First-principles data

Q: What does N12 give for Cd2Zn3S2Te3 (R3m) (external pressure of 1 GPa)?
A: The volume is 26.3 Å³/atom.

Task: estimate the HSE06 result for Hf3GeO8 (Pmmm).
Answer: calculated smallest direct gap 3.332 eV

Task: estimate the PBEsol result for intermetallic HfRu2In (Fm-3m).
Answer: elastic Debye temperature 339.9 K

Task: estimate the r²SCAN+D3(BJ) result for Au2P2Se3S (P1).
Answer: volume 23.1 Å³/atom

Q: What does PBEsol give for tin silicide (Sn3Si2) (R-3m)?
A: The formation energy is 0.12 eV/atom.

Q: What does SevenNet-0 (machine-learned potential) give for sodium lithium palladium fluoride (NaLiPdF6) (P312)?
A: The volume is 13.2 Å³/atom.

Q: What does PBEsol give for RhSi (P21/c)?
A: The density of states within about 0.2 eV of the Fermi level is 0.089 states/eV per atom.

Task: estimate the PET-OMat-S (machine-learned potential) result for nickel zinc germanide (Ni3Zn3Ge) (R-3m).
Answer: bulk modulus 128 GPa